Computed values

At the r2SCAN on HSE06 geometries level, the phosphorus–lanthanum complex (P_Si–La_Hf) in HfSiO4 (I4_1/amd, No. 141) (charge -1, spin 1/2, about C1 symmetry, nucleus: Hf with 8 O at 2.11 to 2.27 Å, 3.68 Å from the atom with the most spin) (remark: this charge is never the stable one) shows a net spin on the atom (in its Voronoi cell) of 0.009 electrons.
At the PBEsol ΔSCF on r2SCAN+rVV10 geometries level, a C atom (bonded to 2 H, N and C; one of 4 alike) of intact adsorbed Zr(NEtMe)4 on bare, unpassivated NiSi(010) (space group No. 62, Pnma setting, b shortest) (θ = 0.44 nm⁻²) (remark: its lab check passed, but had no case like this; the thin slab distorts; the surface is metastable, as it has a lower form; partly dissociated, with a bond stretched by over 18%; a charge-transfer final state, so the main line may lie higher) shows a core-level C 1s binding energy (from the Fermi level, calibrated to one measured line) of 286.09 eV.
At the r2SCAN level, a single interstitial Ga atom in a-WO3 (q = +3, cell-to-cell mean) (remark: not checked against measurements; a learned potential made the glass; a saddle is unconfirmed; a lower path may be missing) shows a barrier to migrate 10 Å from its lowest site of 2.54 eV.
According to HSE06 on r2SCAN+rVV10 geometries, layered hexagonal GaN co-doped with 16.7 cat% Li and 16.7 cat% Ta, held flat (cell and ions relaxed to zero stress, single Ga32Li8Ta8N48 SQS cell) (remark: this method missed its lab check) has a calculated band gap (counting any defect levels) of 0.98 eV.
According to r2SCAN, N on As's site with added H near the interface of Al2O3 on As-terminated In0.5Ga0.5As(001) (at a depth of 3.8 Å in In0.5Ga0.5As, measured from interface 1 between its upper As-terminated (001) face and Al2O3) (remark: one site in one model; shallow levels aren't counted) has a stable charge across the gap of In0.5Ga0.5As of 1 e.
According to CCSD(T)//ωB97X-D3(BJ), the gas-phase protolysis BBr(OCH3)2 + CH3OH → B(OCH3)3 + HBr (remark: the same calculation in ωB97M-V missed its lab check on activation energies; its basis overbinds saddles with such heavy atoms, so the barrier is probably too low) has an activation enthalpy at 298 K (from separated reactants, singlet path) of 5.9 kJ/mol.
At the r2SCAN level, Ni at the coincidence interface of Ru(0001) with TiN(001) (one solute atom per 1.01 nm², matched at 16:11 surface cells, rotated by 4.3°, TiN strained by 3.1% and -0.2%) (remark: this method missed its lab check; an idealized interface, with no sites tried inside the TiN) shows a Rice-Wang change in the work of separation per solute atom (negative if embrittling) (solute on the Ru fracture surface) of 0.75 eV and a change in the work of separation per area (solute on the Ru fracture surface) of 0.12 J/m².
At the RPBE//r2SCAN+rVV10 level, the reaction SiH3(NiPr2) → SiH3* + NiPr2* (dissociative adsorption) on bare TiN(100) (1.16 nm² cell) (remark: not checked against measurements; its electronic state is in doubt) shows an adsorption energy before reaction (negative if bound) of 0.35 eV and a reaction energy (from the separated reactants to the product) of 1.67 eV.
At the DD-PBE0 on HSE06 geometries level, osmium substituting for silicon in 4H-SiC (4H polytype, charge +1, spin 1/2, on the quasi-cubic site of Si, about Cs symmetry, nucleus: Si with 4 C at 1.87 to 1.90 Å, 3.14 Å from the atom with the most spin, mean of 2 alike) shows a net spin on the atom (in its Voronoi cell) of 0.016 electrons.
According to RPBE//rev-vdW-DF2, the reaction CH3CH2I* → C2H5* + I* on Mo(110) precovered with 2.3 acac per nm² (1.75 nm² cell, acac: acetylacetonate) (remark: not checked against measurements; the layer rearranges into a higher form than its reference, and a lower one may exist; the layer has a lower arrangement that the search missed) has a reaction energy (each species adsorbed separately) of -1.51 eV.
At the r2SCAN+rVV10 level, the reaction SiH4(g) → SiH3* + H* (dissociative adsorption; SiH3 goes to the Sb atom and H to the In atom) at two bonded surface atoms (bare In and bare Sb) on clean InSb(110) (1.80 nm² cell) shows a Si-Sb distance at the transition state (a bond that the reaction forms) of 2.98 Å, a H-In distance at the transition state (a bond that the reaction forms) of 2.08 Å, a Si-H distance at the transition state (a bond that the reaction breaks) of 1.59 Å and a lower bound on the transition state's imaginary frequency of 223 cm-1.
According to PBEsol + harmonic transition-state theory on rescaled r2SCAN geometries and vibrations, B migration by the interstitial mechanism in Ta4N5 (I4/m) (in the slowest direction, within the (001) plane) (remark: not checked against measurements; the barrier for three-dimensional diffusion is at rougher settings; one hop wasn't confirmed by a DFT saddle, so a barrier may be higher; a lower path may have been missed; most of the impurity would be trapped at vacancies, so a measured diffusivity would be lower) has a log10 of the diffusivity in m²/s (100 °C) of -55.8, a log10 of the diffusivity in m²/s (400 °C) of -33.7, a log10 of the diffusivity in m²/s (800 °C) of -23.5, an activation energy of diffusion (Arrhenius slope at 400 °C) of 3.67 eV and a log10 of the diffusion prefactor D0 in m²/s (400 °C) of -6.2.
According to optB86b-vdW on r2SCAN geometries, niobium diffusion via vacancies in Al2Cu (I4/mcm, No. 140) (replacing aluminum, with an aluminum-site vacancy as its partner) (remark: not checked against measurements; activation energies built on it missed their lab check) has a migration barrier (within the (110) plane) of 1.53 eV, a upper bound on the migration barrier (in all three dimensions) of 2.94 eV and a top of the highest hop in which the guest moves (above the lowest guest-vacancy pair) of 1.48 eV.
According to ωB97M-V//r2SCAN+rVV10, the reaction Mg* + TaF5(g) → [1 Ta in Mg's place, with 3 F adsorbed]* + MgF2(g) at a top Mg atom (originally bonded to 5 O) on bare MgO(100) (1.41 nm² cell) (remark: not checked against measurements) has a reaction energy of the conversion of 0.02 eV.
At the rev-vdW-DF2 level, the reaction Ru(CH2CHCHCH2)(PhEt)* → Ru(CH2CHCHCH)(PhEt)* + H* on Ru(0001) precovered with 0.6 PhEt per nm² (1.59 nm² cell, PhEt: ethylbenzene) (remark: this method missed its lab check on clean surfaces' barriers) shows an energy of the transition state relative to the gas-phase reactant of -2.88 eV and an energy of the transition state less that on the clean surface, both relative to the gas of 0.19 eV.
According to r2SCAN+rVV10, the band of the Ge-H stretch of GeH bonded to Ge and two Si (one mode per cell) at the reacting site after the step SnH4(g) → SnH3* + H* (at the two atoms of one dimer (bare Ge and bare Ge)) on Si(001)-(2×1):H surface (termination intact outside the sites involved) (supercell cross-section 2.4 nm²) (remark: not checked against measurements; the product may have lower forms) has an infrared intensity (per cell, field normal to the surface) of 22 km/mol.